Calculated properties

1. MnTiSe3 [P21/m]: r²SCAN+rVV10 V_zz(Mn) -0.89 ×10²¹ V/m², electric field gradient asymmetry η at the manganese nucleus 0.88, unsigned quadrupole coupling constant (QCC) of Mn 7.12 MHz, Mn NQR frequency ν_NQR (highest line) 1.92 MHz, V_zz(Ti) -0.78 ×10²¹ V/m², electric field gradient asymmetry η at the titanium nucleus 0.55
2. monoclinic CaVF5 [C2/c]: r²SCAN+U effective mass of electrons along the crystallographic b axis 22 m_e, electron m* (∥ a) 23 m_e
3. cubic YAu2Sn [Fm-3m]: r²SCAN real permittivity ε′ at 633 nm -16, dielectric loss factor ε″ at 633 nm wavelength 13
4. monoclinic KNa4SnSb3 [P2_1/c]: r²SCAN+rVV10 shifted to the HSE06 gap computed absorption onset relative to the band gap 0.35 eV, lowest photon energy with direct absorption coefficient α_dir ≥ 10 μm⁻¹ 1.58 eV, α at 589 nm (direct transitions only) 25 per μm, limiting efficiency of a 0.5-micrometre-thick solar cell based on the direct absorption spectrum 21.3 %
5. tetragonal W2CrB2 [P4/mbm]: r²SCAN PDOS(E_F) of tungsten 5d orbitals per eV per atom of W 0.50, PDOS(E_F) of chromium 3d orbitals per eV per atom of Cr 1.16, PDOS(E_F) of boron 2p orbitals per eV per atom of B 0.070
6. trigonal BaGaGeH [P3m1]: r²SCAN V_zz(Ba) 4.01 ×10²¹ V/m², electric field gradient asymmetry η at the barium nucleus 0.00, unsigned quadrupole coupling constant (QCC) of Ba 22.9 MHz, Ba NQR frequency ν_NQR (highest line) 11.4 MHz, V_zz(Ga) 2.81 ×10²¹ V/m², electric field gradient asymmetry η at the gallium nucleus 0.00
7. monoclinic La6BiAs2P3 [C2/m]: r²SCAN+rVV10 44 component of the elastic stiffness tensor in Voigt notation 67.0 GPa, 55 component of the elastic stiffness tensor in Voigt notation 36.5 GPa, 66 component of the elastic stiffness tensor in Voigt notation 32.9 GPa, 15 component of the elastic stiffness tensor in Voigt notation 15.6 GPa, 25 component of the elastic stiffness tensor in Voigt notation -8.4 GPa, 35 component of the elastic stiffness tensor in Voigt notation -7.5 GPa
8. monoclinic Mn5SnO8 [C2]: HSE computed bandgap energy 1.24 eV
9. orthorhombic CuAs4S3Cl [Pbcm]: r²SCAN+rVV10 occupied S 3p band center relative to the valence band maximum -3.77 eV, 3p-projected electron count per Cl site in the occupied bands 5.6, occupied Cl 3p band center relative to the valence band maximum -3.23 eV
10. KBi(IO3)3(OH) [P-1]: r²SCAN energy separation between the two highest valence bands 0.20 eV
11. orthorhombic Al2(SeO4)3 (aluminium selenate) [Pbcn]: r²SCAN average Bader charge of Al 2.63 e, average Bader charge of Se 3.15 e, average Bader charge of O -1.23 e
12. monoclinic Cs3PrTm2Se6 [C2/m]: r²SCAN+rVV10 electron effective mass m_n* (density of states) 1.2 m_e, effective conduction band density of states (300 K) 3.2e+19 cm^-3, energy separation between the two lowest conduction bands 0.49 eV, m_h 0.78 m_e, valence-band density-of-states effective mass 1.5 m_e, effective density of states in the valence band at 300 K 4.4e+19 cm^-3